Calculations on a free-standing (001) film of 6 cation layers cut from tetragonal (P42/nmc) HfO2 (indexed on a 3.6 × 3.6 × 5.2 Å cell, at -1.5% biaxial strain, bare) with PBEsol on r2SCAN+rVV10 geometries (remark: not checked against measurements; it may have no barrier to the lower form; only metastable) yield a surface energy (mean of both faces, relative to the equally strained crystal) of 1.4 J/m2, an energy relative to the bulk monoclinic (P21/c) phase without strain of 525.2 meV per cation and a magnitude of the difference between its faces' vacuum levels of 0.00 eV.

With LDA on r2SCAN+rVV10 geometries, we obtain for a substrate-free GeO<sub>2</sub> film (tetragonal rutile, P42/mnm) with (110) orientation and 4 layers of cations (2 by 1 cell, each surface having taken up 4 HF for every 36 Å²) (remark: not checked against measurements) a surface energy (mean of both faces, relative to the crystal and free HF at 0 K) of -1.2 J/m2, an energy relative to the bulk rutile (P42/mnm) phase and free HF at 0 K of -343.0 meV per cation and an energy change from the bare film (per HF taken up, negative if favorable) of -1.399 eV.

Calculations on a free-standing ZrO<sub>2</sub> slab (parent phase: tetragonal P42/nmc, orientation: (100), cation layers: 5) (indices based on a 3.6 × 3.6 × 5.2 Å unit cell, bare surfaces) with HSE06 on r2SCAN+rVV10 geometries (remark: not checked against measurements; it may have no barrier to the lower form; only metastable) yield a surface energy (mean of both faces) of 1.5 J/m2, an energy relative to the bulk monoclinic (P21/c) phase of 807.3 meV per cation and a magnitude of the difference between its faces' vacuum levels of 0.00 eV.

With HSE06 on r2SCAN+rVV10 geometries, we obtain for a free-standing (0001) La<sub>2</sub>O<sub>3</sub> slab (hexagonal, P-3m1) comprising 4 cation layers (1 × (3 O → 2 N) per face per 53 Å² cell, 2×2 surface cell, indices w.r.t. the 3.9 × 3.9 × 6.1 Å cell) (remark: not checked against measurements) a surface energy (mean of both faces, relative to the crystal and free NH3 and H2O at 0 K) of 2.8 J/m2, an energy relative to the bulk hexagonal (P-3m1) phase and free NH3 and H2O at 0 K of 1170.5 meV per cation, an energy change from the bare film (per 3 O replaced by 2 N, taking up NH3 and giving off H2O, negative if favorable) of 6.947 eV, a magnitude of the difference between its faces' vacuum levels of 0.00 eV and a change in ionisation energy from the bare film (from the bulk band edge, mean of both faces) of -0.35 eV.

With HSE06 on r2SCAN+rVV10 geometries, we obtain for a free-standing Hf<sub>0.5</sub>Zr<sub>0.5</sub>O<sub>2</sub> slab (parent phase: tetragonal P42/nmc, orientation: (100), cation layers: 8) (indexed with a = 3.6 Å, b = 3.6 Å, c = 5.2 Å, alternating Hf/Zr layers, no adsorbates) (remark: not checked against measurements; it may have no barrier to the lower form; only metastable) a surface energy (mean of both faces) of 1.5 J/m2 and an energy relative to the bulk monoclinic (P21/c) phase of 570.9 meV per cation.

With LDA on rescaled PBEsol geometries, we obtain for the NiSi<sub>2</sub>(375) surface (fluorite-type, no reconstruction, stepped surface with (111) terraces ending in a full Si-Ni-Si layer, edge termination ranked most stable by PBEsol at the midpoint of the chemical potential range, minimum coordination number 5 (on Si), 1 extra Si atom per period with respect to the crystal and its terraces) (remark: not checked against measurements) a surface energy (chemical potentials midway between the pure elements' limits) of 1.5 J/m2.

With r2SCAN+rVV10 on rescaled PBEsol geometries, we obtain for the cubic TiN(112) surface [Fm-3m, #225] (Ti-terminated (111) terraces with unreconstructed steps, PBEsol-preferred edge termination at μ halfway between the pure-element limits, least-coordinated atom N with 3 neighbours, N-rich by 1.3 atoms per period relative to bulk plus terraces) (remark: not checked against measurements; a single point with large forces left, so relaxing it would change the energy; run without spin, though a magnetic state lies lower) a surface energy (chemical potentials midway between the pure elements' limits) of 3.3 J/m2.

Calculations on the (11-29) surface of Ti [P63/mmc] (unreconstructed, vicinal to (0001)) with r2SCAN+rVV10 on rescaled PBEsol geometries (remark: not checked against measurements; run without spin, though a magnetic state lies lower) yield a surface energy of 2.5 J/m2. Experimentally, Ti (phase not stated) has a mean surface energy of 1.69 J/m² (solid-vapor, at the melting point).

Calculations on the cubic W(701) surface [Im-3m, #229] (off-cut from (100), not reconstructed) with DFT-PBEsol (remark: not checked against measurements) yield a surface energy of 4.3 J/m2. In experiments on W (Im-3m), the mean surface energy is 2.8 J/m² (crystal-vapor).